* monoclinic B2Al2N3P (Pm): PBEsol mass density 3.168 g cm⁻³, mean nearest-neighbour (NN) spacing 1.688 angstrom, unit cell dimension a 4.958 angstrom, lattice parameter b 3.010 angstrom, c-axis length 5.218 angstrom, angle between the a and c axes of the conventional cell 90.01 degrees